Simulation summary

According to r²SCAN, orthorhombic SmPd2Si (Pnma, No. 62) has an EFG Vzz (Pd) of -7.16 ×10²¹ V/m², a η of the EFG at Pd of 0.76, a Pd quadrupolar coupling constant CQ (absolute value) of 114 MHz, a highest Pd NQR frequency of 31.4 MHz, an EFG Vzz (Si) of 1.89 ×10²¹ V/m² and a η of the EFG at Si of 0.90. According to r²SCAN, tetragonal Bi2AmO4Br (P4/mmm, No. 123) has an EFG Vzz (Bi) of -21.9 ×10²¹ V/m², a η of the EFG at Bi of 0.00, a Bi quadrupolar coupling constant CQ (absolute value) of 223 MHz, a highest Bi NQR frequency of 37.2 MHz, an EFG Vzz (O) of 6.76 ×10²¹ V/m² and a η of the EFG at O of 0.86. At the r2SCAN+rVV10 level, monoclinic C40H26Br2 (C2, No. 5) shows an EFG Vzz (Br) of 73.6 ×10²¹ V/m², a η of the EFG at Br of 0.09, a Br quadrupolar coupling constant CQ (absolute value) of 549 MHz and a highest Br NQR frequency of 275 MHz. According to r2SCAN+U, monoclinic K2InPuCl6 (P21/c, No. 14) has an EFG Vzz (K) of 1.10 ×10²¹ V/m², a η of the EFG at K of 0.67, a K quadrupolar coupling constant CQ (absolute value) of 1.61 MHz, a highest K NQR frequency of 0.864 MHz, an EFG Vzz (In) of -1.68 ×10²¹ V/m² and a η of the EFG at In of 0.62. According to r²SCAN, hexagonal Y3Mg3CuZn2 (P-62m, No. 189) has an EFG Vzz (Y) of 3.82 ×10²¹ V/m², a η of the EFG at Y of 0.69, an EFG Vzz (Mg) of 0.12 ×10²¹ V/m², a η of the EFG at Mg of 0.01, a Mg quadrupolar coupling constant CQ (absolute value) of 0.589 MHz and a highest Mg NQR frequency of 0.177 MHz. According to r²SCAN, monoclinic CsK(NO3)2 (C2/c, No. 15) has an EFG Vzz (Cs) of -2.57 ×10²¹ V/m², a η of the EFG at Cs of 0.67, a Cs quadrupolar coupling constant CQ (absolute value) of 0.213 MHz, a highest Cs NQR frequency of 0.043 MHz, an EFG Vzz (K) of -0.81 ×10²¹ V/m² and a η of the EFG at K of 0.59. At the r²SCAN level, trigonal LiAcPt2Sn2 (P-3m1, No. 164) shows an EFG Vzz (Li) of 0.02 ×10²¹ V/m², an EFG Vzz (Ac) of -13.3 ×10²¹ V/m², a η of the EFG at Ac of 0.00, an EFG Vzz (Sn) of 11.3 ×10²¹ V/m² and a η of the EFG at Sn of 0.00. At the r2SCAN+U level, tetragonal Na2Mn2O3 (P43212, No. 96) shows an EFG Vzz (Na) of -1.66 ×10²¹ V/m², a η of the EFG at Na of 0.08, a Na quadrupolar coupling constant CQ (absolute value) of 4.17 MHz, a highest Na NQR frequency of 2.09 MHz, an EFG Vzz (Mn) of -6.20 ×10²¹ V/m² and a η of the EFG at Mn of 0.78. According to r²SCAN, RbUTaO6 (Imma) has an EFG Vzz (Ta) of -17.9 ×10²¹ V/m², a η of the EFG at Ta of 0.08, a Ta quadrupolar coupling constant CQ (absolute value) of 1372 MHz and a highest Ta NQR frequency of 294 MHz. At the r2SCAN+rVV10 level, monoclinic LiTlCdTe2 (C2/m, No. 12) shows an EFG Vzz (Li) of 0.035 ×10²¹ V/m², a η of the EFG at Li of 0.80, a Li quadrupolar coupling constant CQ (absolute value) of 0.033 MHz, a highest Li NQR frequency of 0.018 MHz, an EFG Vzz (Tl) of 2.96 ×10²¹ V/m² and a η of the EFG at Tl of 0.91. According to r²SCAN, rhombohedral SiB6 (R-3m, No. 166) has an EFG Vzz (Si) of 9.27 ×10²¹ V/m² and a η of the EFG at Si of 0.00. According to r²SCAN, tetragonal Ba2Zn3Al5 (P-4m2, No. 115) has an EFG Vzz (Ba) of 3.29 ×10²¹ V/m², a η of the EFG at Ba of 0.18, a Ba quadrupolar coupling constant CQ (absolute value) of 18.8 MHz and a highest Ba NQR frequency of 9.44 MHz. According to r2SCAN+rVV10, trigonal CsLiReBr6 (P-31c, No. 163) has an EFG Vzz (Cs) of -7.20 ×10²¹ V/m², a η of the EFG at Cs of 0.01, a Cs quadrupolar coupling constant CQ (absolute value) of 0.597 MHz, a highest Cs NQR frequency of 0.128 MHz, an EFG Vzz (Li) of 0.011 ×10²¹ V/m² and a η of the EFG at Li of 0.11. At the r²SCAN level, orthorhombic NbRh6Zn5 (Cmmm, No. 65) shows an EFG Vzz (Nb) of 0.48 ×10²¹ V/m², a η of the EFG at Nb of 0.18, a Nb quadrupolar coupling constant CQ (absolute value) of 3.72 MHz and a highest Nb NQR frequency of 0.619 MHz. At the r²SCAN level, monoclinic MnRhZn (Cm, No. 8) shows an EFG Vzz (Mn) of 1.32 ×10²¹ V/m², a η of the EFG at Mn of 0.37, a Mn quadrupolar coupling constant CQ (absolute value) of 10.6 MHz, a highest Mn NQR frequency of 3.09 MHz, an EFG Vzz (Rh) of -5.44 ×10²¹ V/m² and a η of the EFG at Rh of 0.39. According to r2SCAN+U, tetragonal Ra2Cu2Cm2Ti2O11 (P4/mmm, No. 123) has an EFG Vzz (Ra) of 10.3 ×10²¹ V/m², a η of the EFG at Ra of 0.00, an EFG Vzz (Cu) of -9.12 ×10²¹ V/m², a η of the EFG at Cu of 0.01, a Cu quadrupolar coupling constant CQ (absolute value) of 48.5 MHz and a highest Cu NQR frequency of 24.3 MHz.